Simulation summary

KLiFe2Si4O12 [C2/m, no. 12] | r2SCAN+U | magnetization M: 0.0 μB per atom
Ti2Cu2GeSi [Pmn2_1, no. 31] | r2SCAN | magnetization M: 0.0 μB per atom
TlAgV2O7 [C2] | HSE06 | magnetization M: 0.0 μB per atom
MgCuSn2SiAs5 [P1, no. 1] | r2SCAN | magnetization M: 0.0 μB per atom
Pr2Y3Pt3 [P-42_1c, no. 114] | r2SCAN (remark: 4f moments left out) | magnetization M: 0.0 μB per atom
Ge3SbTe2 [P3m1, no. 156] | r2SCAN | magnetization M: 0.0 μB per atom
Ag2CdSiTe3S [Cm] | HSE06+D3 | magnetization M: 0.0 μB per atom
Cu2ZnSnTe2Se2 [C2] | r2SCAN+rVV10 | magnetization M: 0.0 μB per atom
InSn4Te2 [R-3m, no. 166] | r2SCAN | magnetization M: 0.0 μB per atom
Ag8Mo3O12(AsO4) [P-4m2, no. 115] | r2SCAN (remark: the magnetic order is undecided) | magnetization M: 0.0 μB per atom
MgNi2O3 [P4/mmm, no. 123] | HSE06 | magnetization M: 0.0 μB per atom
Cu2InGaO4 [P-3m1, no. 164] | r2SCAN | magnetization M: 0.0 μB per atom